With r²SCAN, we obtain for Zn$_3$STe$_2$ (space group P6$_3$mc) a cell length a of 4.156 Å, a unit-cell parameter c of 20.46 Å, a D$_{calc}$ of 5.245 g/cm^3 and an average distance from each atom to its closest neighbor of 2.489 Å.

Calculations on Co2AlGe2 (space group P-3m1) (+1% biaxial strain in the (0001) plane) with r²SCAN yield a cell length a of 4.063 Å, a unit-cell parameter c of 4.696 Å, a D$_{calc}$ of 7.177 g/cm^3, an average distance from each atom to its closest neighbor of 2.366 Å, a shortest Ge–X distance (X in the first shell) of 2.344 Å and a longest center-to-vertex distance in the Ge coordination polyhedron of 2.849 Å.